Crystal & Space group & System & Method & Remark & Substitution energy [eV] \\
\hline
hexagonal Au3 Pt1 & P$\bar{6}$m2 & point defect Pd$_{\mathrm{Pt}}$, 1 in every 9 substituted & HSE06 & - & -0.23 \\
A15 V$_{3}$Ge & Pm$\bar{3}$n & point defect Si$_{\mathrm{V}}$, 1 in every 24 substituted & MACE-MPA-0 (machine-learned potential) & - & 0.35 \\
D03 Fe3Ga & Fm-3m & Ge substituting for Ga, 1 in 8 & r2SCAN & - & 0.22 \\
monoclinic Al2 As6 Ga1 In3 & Cm & point defect Sn$_{\mathrm{In}}$ (site 2 of 3), 1 in every 9 substituted & LDA & doubtful: it includes the strain energy of another functional's geometry & 1.03 \\
rhombohedral O5 Sc2 Zn2 & R3m & point defect Y$_{\mathrm{Sc}}$ (5-fold site), 1 in every 8 substituted & PET-OMat-S (machine-learned potential) & - & 0.91 \\
rhombohedral In1 N2 Sc1 & R3m & point defect O$_{\mathrm{N}}$ (site 2 of 8), 1 in every 24 substituted & LDA & doubtful: it includes the strain energy of another functional's geometry & -2.63 \\
rhombohedral Ac1 Br6 In2 Rb1 & R3 & point defect Tl$_{\mathrm{In}}$ (site 1 of 2), 1 in every 6 substituted & PET-OMat-S (machine-learned potential) & - & -0.43 \\
hexagonal Mg2 Mo3 O8 & P6$_{3}$mc & point defect Na$_{\mathrm{Mg}}$ (6-fold site), 1 in every 4 substituted & r2SCAN+D3(BJ) & doubtful: this method may have relaxed the cell to another structure than the given one & 2.54 \\
orthorhombic Ga2 In1 P3 & Pmn2$_{1}$ & point defect C$_{\mathrm{P}}$ (next to 1 Ga and 3 In), 1 in every 12 substituted & HSE06 & doubtful: it includes the strain energy of another functional's geometry & 3.37 \\
trigonal Ba5 O14 V5 & P$\bar{3}$m1 & point defect Br$_{\mathrm{O}}$ (2-fold site), 1 in every 14 substituted & PBEsol & doubtful & 3.32 \\
tetragonal Al1 Pd1 Pt2 & P4/mbm & point defect Hg$_{\mathrm{Al}}$, 1 in every 8 substituted & r2SCAN+SOC & - & 2.72 \\
rhombohedral Ge1 N1 Ti2 & R$\bar{3}$m & point defect Ga$_{\mathrm{Ge}}$, 1 in every 7 substituted & HSE06 & - & -0.29 \\